Compound, Space group, Method, "Nv*K* (holes, G_0W_0)", G0W0 hole effective mass along the lightest direction [m0], one-shot GW effective mass of holes in the heaviest direction [m0], Assured p-type complexity factor calculated with G0W0, "Assured m*_DOS,h (G₀W₀) [m0]"
tetragonal ordered BeTe₀.₅Se₀.₅, #122, G0W0 from r2SCAN, 1.0, 0.50, 0.57, 1.0, 0.54
orthorhombic Sr2Si, Pnma, G0W0 from r2SCAN, 3.4, 0.30, 3.50, 3.4, 1.59
antiperovskite Ca3BiN, Pm-3m, G0W0 from r2SCAN, 1.9, 0.19, 0.19, 1.9, 0.29
monoclinic MgBa₂O₃, #15, G0W0 from r2SCAN, 1.5, 2.23, 7.51, 1.4, 3.37